Calculated properties

r²SCAN gives A-site-ordered perovskite V₄Cu₃YO₁₂ an average volume per atom of 9.7 Å3/atom.
r²SCAN predicts that Sr7RhRu8F48 (P1) has a modulus of rigidity of 18 GPa and a Young's modulus E of 44 GPa.
r²SCAN gives SiTeS (P2₁/c) an average volume per atom of 31.3 Å3/atom.
RPBE gives Cu₂Tb₃Ge₄ (C2/m) (remark: −0.85 eV and −0.76 eV on other faces) an E_ads(H) from RPBE of -0.25 eV.
r²SCAN predicts that the (1 0 2) Al₂CoMn surface (P4/mmm) (remark: on (102), next to Al and Mn) has an energy barrier for N₂ dissociation from the molecularly adsorbed state (r²SCAN) of 1.16 eV, a dissociative adsorption barrier of gas-phase N₂ (r2SCAN) of 0.87 eV, an EFS(N₂ dissociation, adjacent fragments, r²SCAN) of -1.27 eV and an ETS for N₂ dissociation in r2SCAN of 0.869 eV.
QSGW with the vertex gives CuAu-I AlGaAs₂ a vertex-corrected QSGW band gap of 2.16 eV and a smallest direct gap in vertex-corrected quasiparticle self-consistent GW of 2.25 eV.
r²SCAN+rVV10 predicts that SrYO (C2/m) has a formation energy per atom of -2.10 eV atom⁻¹.
r²SCAN+rVV10 gives a neutral Bi vacancy (VBi) in Bi₂AlIn (I4̄2d) a change in total cell magnetization due to one vacancy of 0.00 μ_B.
RPBE predicts that the (1 1 0) beta-Ta₃Ge surface has an E_ads(H) from RPBE of -0.77 eV.
r²SCAN predicts that P at an interstitial site (Pᵢ) in L12 Ni₃Mn (Pm3̄m) has an Eb of one added P atom of -0.29 eV, a ΔV on adding one P atom of 16.8 Å^3 and a difference in total cell magnetic moment (with minus without one interstitial P atom) of -0.08 μ_B.
r²SCAN predicts that InCa₂ (P6₃/mmc) has a formation energy per atom of -0.44 eV atom⁻¹.
r²SCAN predicts that TaCuNa₂Se₄ (P4̄2m) has a magnetization M of 0.00 μB per atom.